First-principles data

DFT-r2SCAN predicts that the Mössbauer hyperfine parameters of 99Ru in orthorhombic Sc5ZrRu6 [Immm, no. 71] has a mean IS (vs. metallic Ru) of -0.11 mm/s.

r2SCAN+rVV10 shifted to the HSE06 gap predicts that Rb2Rh2USe6 [C2/m] has a refractive index at 589 nm normal to the ab plane of 2.65, a n(589 nm) at 19° from the b axis of 3.37 and a refractive index at 589 nm in a direction 19° from the a axis of 3.54.

DFT-r2SCAN gives tetragonal Ni2Pd5Cu [I4/mmm, no. 139] an average volume per atom of 13.8 Å3/atom.

r2SCAN+U gives rhombohedral Cs2VW3O12 [R-3m, no. 166] a magnitude of the spin contribution to the vanadium magnetic moment in the presence of SOC of 0.77 Bohr magnetons and a total spin magnetic moment with spin-orbit coupling of 1.00 μB per formula unit.

DFT-r2SCAN predicts that orthorhombic Li6H4O [Cmcm, no. 63] has an E_form of -0.83 eV per atom.

DFT-r2SCAN gives monoclinic Ca3Pd2Zn4 [C2/m, no. 12] a reflectance at 450 nm of 58 %, a reflectance at 550 nm of 70 %, a reflectance at 633 nm of 69 % and a reflectance at 650 nm of 69 %.

r2SCAN+rVV10 gives Cu2WS4 [P-42m] a ΔE(VB1–VB2) of 0.00 eV.

r2SCAN+rVV10 predicts that monoclinic Se2S [C2, no. 5] has a band gap pressure coefficient of -188 meV/GPa, a calculated dE_g/d ln V of 2.52 eV, a calculated logarithmic volume derivative of the minimum direct bandgap of 3.21 eV and a bulk modulus B of 13.4 GPa.

DFT-r2SCAN gives MnPdPt2 [P4/mmm] a C_abs/V of a small sphere in water (400–700 nm) of 12 μm²/μm³ and a C_abs/V of a small sphere in water (700–1350 nm) of 4.4 μm²/μm³.

DFT-r2SCAN gives tetragonal MgZr2Pd9 [P4/mmm, no. 123] an average Bader volume of Mg of 5.6 Å^3, an average Bader volume of Zr of 12.4 Å^3 and an average Bader volume of Pd of 17.6 Å^3.

DFT-r2SCAN gives 4H-zinc monosulfide [P6_3mc, no. 186] an elastic stiffness C11 of 129 GPa, an elastic stiffness C12 of 59.4 GPa, an elastic stiffness C13 of 45.0 GPa, an elastic stiffness C33 of 149 GPa and an elastic stiffness C44 of 30.3 GPa.

r2SCAN+rVV10 gives triclinic CuNpO2(TeO3)2 [P-1, no. 2] an E_form of -1.67 eV per atom.

DFT-HSE06 gives tetragonal AcSbS [P4/nmm, no. 129] a calculated bandgap energy of 0.00 eV.

DFT-HSE06 gives TlUF6 [Fm-3m] a largest sphere-integrated U moment magnitude of 0.87 Bohr magnetons.

DFT-r2SCAN predicts that hexagonal Th6TcIn2 [P-62m, no. 189] has a ρλ figure of merit along the worst transport axis of 28.4 ×10⁻¹⁶ Ω m².

DFT-r2SCAN predicts that monoclinic Ba3Pt2Sn4 [C2/m, no. 12] has a Fermi-level DOS including spin-orbit effects of 0.56 per eV per atom.

r2SCAN+rVV10 predicts that orthorhombic AgBiTe2 (silver bismuth ditelluride) [Pnma, no. 62] has a calculated minimum vertical gap between the valence and conduction bands of 0.98 eV and a bandgap calculated with spin–orbit coupling (SOC) of 0.35 eV. In experiments on AgBiTe2 (rocksalt (B1), Fm-3m), the band gap is 0.3 eV.

r2SCAN+U shifted to the HSE06 gap gives trigonal GdAg2CrO4 [P-3m1, no. 164] a threshold energy for direct absorption of 1 per micrometer of 3.51 eV, a calculated energy difference ΔE (absorption onset minus band gap) of 0.45 eV, a threshold energy for direct absorption of 10 per micrometer of 3.58 eV, an absorption coefficient at 589 nm from direct transitions of 0.00 per μm and a photovoltaic efficiency limit of a 0.5 μm film from direct optical transitions of 1.0 %.

DFT-r2SCAN gives hexagonal Sc6FeGe2 [P-62m, no. 189] a μ0M of 0.063 T and a spin polarization at EF of 60 %.

r2SCAN+rVV10 gives rhombohedral K3NaU3S8 [R-3m, no. 166] a 3p-projected electron count per K site in the occupied bands of 6.0, a band center ε_3p − E_VBM of occupied K states of -14.28 eV, a 6d-projected electron count per U site in the occupied bands of 2.4, a 5f-projected electron count per U site in the occupied bands of 2.9, a band center ε_5f − E_VBM of occupied U states of -0.97 eV and a 3p-projected electron count per S site in the occupied bands of 4.7.

DFT-r2SCAN gives orthorhombic Ti2PtN [Cmcm, no. 63] an absorptive part of the interband relative permittivity at 3 eV of 19 and an absorptive part of the interband relative permittivity at 5 eV of 10.

DFT-r2SCAN predicts that ferroelectric sodium nitrite has a calculated minimum vertical gap between the valence and conduction bands of 3.03 eV. Experimentally, it has an optical gap of 3.14 eV (293 K).

DFT-r2SCAN predicts that SrLa2YFe [P4/mmm] has a 5d-projected electron count per La site in the occupied bands of 2.5, a La 5d-band center vs. EF (occupied states) of -1.25 eV, a 4f-projected electron count per La site in the occupied bands of 0.1, a La 4f-band center vs. EF (occupied states) of -0.92 eV, a 4d-projected electron count per Y site in the occupied bands of 1.9 and an Y 4d-band center vs. EF (occupied states) of -1.09 eV.

DFT-r2SCAN gives NaY(SO4)2 [P21/m] an EFG tensor eigenvalue Vzz for Na of -1.26 ×10²¹ V/m², an EFG asymmetry (Na) of 0.85, a magnitude of the Na quadrupole coupling constant of 3.18 MHz, a highest pure quadrupole resonance frequency of sodium of 1.77 MHz, an EFG tensor eigenvalue Vzz for Y of 5.35 ×10²¹ V/m² and an EFG asymmetry (Y) of 0.70.

DFT-HSE06 gives Rb2HgTiS4 [Fddd] a calculated bandgap energy of 3.04 eV.

r2SCAN+rVV10 predicts that monoclinic C4H7O2N [P2_1, no. 4] has a me* of 1.80 m_0.

r2SCAN+U shifted to the HSE06 gap gives orthorhombic NiMn5O4(BO3)2 [Pmc2_1, no. 26] a calculated energy difference ΔE (absorption onset minus band gap) of 0.18 eV, a threshold energy for direct absorption of 10 per micrometer of 1.74 eV and a photovoltaic efficiency limit of a 0.5 μm film from direct optical transitions of 25.3 %.

DFT-HSE06 predicts that TiNF [P4/nmm] has a calculated minimum vertical gap between the valence and conduction bands of 2.24 eV and a bandgap calculated with spin–orbit coupling (SOC) of 1.52 eV.

DFT-r2SCAN gives monoclinic Pd8Pt2Zn [C2/m, no. 12] an E_form of -0.15 eV per atom.

r2SCAN+rVV10 shifted to the HSE06 gap predicts that monoclinic ordered CsNaPSe3 [C2/m, no. 12] has a n(589 nm) nearly ⊥ ab of 2.08, a refractive index at 589 nm in a direction 4° from the a axis of 2.23 and a refractive index along the b axis at 589 nm of 2.29.

DFT-r2SCAN gives Ba2SrNpO6 [P21/c] an average volume per atom of 17.2 Å3/atom.

DFT-r2SCAN gives cubic HfTiRuRh [F-43m, no. 216] an E_form of -0.80 eV per atom.